Computed values

| Crystal | Symmetry | System | Theory | Remark | Binding energy (positive if they attract) (La_Hf(-1) + Ta_Hf(-5) → La_Hf–Ta_Hf(-6)) [eV] |
|---|---|---|---|---|---|
| HfO2 | Pca21 | La on Hf's site next to Ta on Hf's site | r²SCAN | some electrons of La_Hf–Ta_Hf(-6) may be the host's own; La_Hf–Ta_Hf(-6) may not be converged; some electrons of Ta_Hf(-5) may be the host's own; Ta_Hf(-5) may not be converged | -0.26 |